Q: What does ωB97M-V without VV10//ωB97X-D3(BJ) give for gaseous Mo(OH)4 (name: tetrahydroxomolybdenum) (remark: not checked against measurements)?
A: The mean static electronic polarizability is 8.71 Å³.

Task: estimate the rev-vdW-DF2//r2SCAN+rVV10 result for the reaction O-H* + O-Hf(NEtMe)3* → (O)2Hf(NEtMe)2* + HNEtMe (later ligand exchange; following O-H* + Hf(NEtMe)4 → O-Hf(NEtMe)3* + HNEtMe; the grafted Hf is bonded to one O of the surface) on amorphous SiO2 with 4.1 OH groups per square nanometer (1.45 nm² surface cell) (remark: not checked against measurements; may be largely strain; one patch of a glass that a learned potential made).
Answer: reaction energy (to the separated products) -0.12 eV, reaction energy (to the adsorbed products, before desorption) -0.65 eV and desorption energy of the gaseous product 0.53 eV